PZT 50/50 in #38, (010)-oriented surface, 8.0 Å thick by DFT-r2SCAN → CBM depth below vacuum 2.46 eV
silver sulfide in #63 by HSE06@PBE → calculated direct band gap 1.569 eV; vs experiment: Ag2S (P21/c): band gap 1.1 eV (approximate)